Calculated properties

YAu2Si2 [I4/mmm] was studied in r2SCAN, where its mean coefficient of linear thermal expansion at 100 K equals 10.9 10⁻⁶/K, its mean coefficient of linear thermal expansion at 200 K equals 13.6 10⁻⁶/K, its mean coefficient of linear thermal expansion at room temperature equals 14.5 10⁻⁶/K, its mean coefficient of linear thermal expansion at 400 K equals 14.8 10⁻⁶/K, its mean coefficient of linear thermal expansion at 500 K equals 15.0 10⁻⁶/K and its mean coefficient of linear thermal expansion at 700 K equals 15.2 10⁻⁶/K.
pyrite-type MgSe2 was studied in r2SCAN, where its Mg RMS displacement per axis at 0 K equals 0.060 Å and its Se RMS displacement per axis at 0 K equals 0.043 Å.